Calculations on CdLaYAl in F-43m, no. 216 (in the MgLaYAl lattice) with PBEsol (remark: without LO-TO splitting) yield an ω_max(Γ) of 201 cm⁻¹.
Calculations on Ti3Co in P6_3/mmc, no. 194 with PET-OMat-S (machine-learned potential) (remark: without LO-TO splitting) yield an ω_max(Γ) of 315 cm⁻¹.
Calculations on PdAgZn in I4mm, no. 107 with PET-OMAD-S (machine-learned potential) (remark: without LO-TO splitting) yield an ω_max(Γ) of 199 cm⁻¹.
With PET-OMAD-S (machine-learned potential), we obtain for ScYN2 in Pmmm, no. 47 (remark: without LO-TO splitting) an ω_max(Γ) of 617 cm⁻¹.
With PBEsol, we obtain for CoNi7 in Fm-3m, no. 225 (remark: without LO-TO splitting) an ω_max(Γ) of 312 cm⁻¹.
Calculations on SrAgBi in P-6m2, no. 187 with HSE06 (remark: without LO-TO splitting) yield an ω_max(Γ) of 139 cm⁻¹.
With PBEsol, we obtain for ScRhCu4 in F-43m (remark: without LO-TO splitting) an ω_max(Γ) of 361 cm⁻¹.
With r2SCAN, we obtain for Cr2MoVN4 in P3m1, no. 156 (under biaxial strain of +1.6% in the (0001) plane) (remark: without LO-TO splitting) an ω_max(Γ) of 625 cm⁻¹.